DFT results

formula & system & method & remark & ⟨ICOHP⟩ of intact O–Hf back bonds, before modification, surface O sites taking up 1 added H [eV] & final-state average ICOHP of the unbroken back bonds to Hf of surface O atoms having 1 added H neighbours [eV] \\
\hline
initially clean monoclinic HfO$_2$($\bar{1}$11) with 0.8 HF per nm² adsorbed & 1.31 nm² cell & r2SCAN+rVV10 & a rebuilt layer, which a real surface needn't reach; from a provisional projection & -6.98 & -2.77 \\